First-principles data

AlCu2Ag (F-43m), at 6 GPa
functional: GGA-PBEsol
volume: 13.0 Å³/atom

Fe4Co3Ni (P4/mmm), P4/mmm order with 50% unlike pairs
functional: EAM (force field)
volume: 11.4 Å³/atom

HfTaMoC3 (C2/c), +1% uniaxial strain along [010]
functional: PET-MAD-S 1.6 (machine-learned potential)
volume: 11.2 Å³/atom

NbTaLu2O8 (P2), (010)-plane biaxial strain: +1.2%
functional: GGA-PBE
volume: 12.3 Å³/atom